First-principles data

DFT (PBEsol) run on IrPd₃GeSi₃ in R3, pressure: 4.5 GPa finished: V/N = 13.7 Å³/atom
PET-OMat-S (machine-learned potential) run on Nb₂CoCuSn₂ in P3m1 finished: V/N = 17.2 Å³/atom
DFT (PBEsol) run on NaMgVO₄ in Cmcm, ε_[001] = -1%, uniaxial finished: total energy per atom referenced to zero strain = 0.542 meV/atom, σ (uniaxial, tension positive) = -1.302 GPa
DFT (PBEsol) run on PtCo₃Si₄ in Amm2, shear strain of +2.25% between the [100] and [001] directions finished: mean distance to the closest neighbouring atom = 2.332 Å, shortest center-to-vertex distance in the Si coordination polyhedron = 2.298 Å, maximum first-shell bond length around silicon = 2.830 Å
DFT (PBE) run on GeCuPF in P4/mmm finished: V/N = 15.3 Å³/atom
DFT (PBEsol) run on CrWN₂ in Pmm2 (remark: doubtful) finished: V/N = 9.1 Å³/atom
DFT (PBEsol) run on ordered Ba₀.₅Sr₀.₅ZrO₃ in P4/mmm finished: length of lattice vector a = 4.162 Å, cell parameter along the c axis = 8.322 Å, ρ = 5.799 g/cm3, mean distance to the closest neighbouring atom = 2.244 Å
DFT (PBEsol) run on MgZn₂O₃ in P3m1 (remark: doubtful) finished: static k value = 8.4
PBE+D3(BJ) run on bismuth antimonate in P2₁/c, (001) plane strained biaxially by -4.5%, remaining dimensions unchanged finished: electron band mass = 0.43 mₑ
PET-MAD-S 1.6 (machine-learned potential) run on MgZnSe2 in R-3m finished: frequency of the lowest Γ-point optical mode (negative values denote imaginary frequencies) = 64.09 cm-1
DFT (PBEsol) run on AlNbC₂ in P6₃mc (remark: doubtful: the gap is so narrow that the bands may be inverted) finished: hole conductivity effective mass (directional harmonic mean) = 0.552 mₑ
MACE-MPA-0 (machine-learned potential) run on defect chalcopyrite cadmium gallium telluride finished: G_Hill = 15.11 GPa, polycrystalline Young's modulus (Hill) = 38.10 GPa, C11 = 37.83 GPa, C12 = 17.13 GPa, C13 = 22.55 GPa, C33 = 39.69 GPa